{"formula": "rhombohedral Bi3SbTe6", "sg": "R3m, No. 160", "xc": "rev-vdW-DF2", "theoretical smallest direct gap [eV]": 0.182}
{"formula": "10H-ZnS", "case": "(10-10) plane strained biaxially by -0.8%", "measured": "unstrained ZnS (β, zincblende, F-43m): band gap = 3.84 eV", "xc": "PBEsol", "theoretical smallest direct gap [eV]": 2.118}
{"formula": "GaAlN2", "sg": "P4/mmm", "case": "+1.6% biaxial strain in the (001) plane, other dimensions held", "xc": "WC", "theoretical smallest direct gap [eV]": 1.691}
{"formula": "monoclinic Zr3Si3N8", "sg": "C2, No. 5", "xc": "HSE06@PBE", "theoretical smallest direct gap [eV]": 2.857}